At the r²SCAN+rVV10 level, a 6-atom Re cluster on bare β-Si3N4(0001) (lowest flat-lying form) (remark: the surface is metastable, as it has a lower form) shows a min. d(Re–Re), intracluster of 2.26 Å, a shortest interatomic distance to N in the surface of 1.94 Å, a cluster net charge from Bader analysis of 1.84 e, a net Hirshfeld spin moment of the cluster of 3.1 μ_B and a cluster–support adhesion energy, E_adh (gas-phase cluster fixed in the adsorbed geometry as reference, positive for binding) of 18.71 eV. According to r²SCAN+rVV10, a 3-atom Re cluster on Ag(111) (lowest flat-lying form) has a min. d(Re–Re), intracluster of 2.31 Å, a shortest interatomic distance to Ag in the surface of 2.72 Å, a cluster net charge from Bader analysis of 0.29 e, a net Hirshfeld spin moment of the cluster of 3.3 μ_B and a cluster–support adhesion energy, E_adh (gas-phase cluster fixed in the adsorbed geometry as reference, positive for binding) of 6.37 eV.